crystal	method	minimum adsorbate–surface C–Ru distance [Å]	maximum C–C bond distance in the adsorbate [Å]	r(C–H) within the adsorbate [Å]
cyclo-CCHCHCHCH adsorption structure on Ru(0001)	rev-vdW-DF2	2.10	1.49	1.09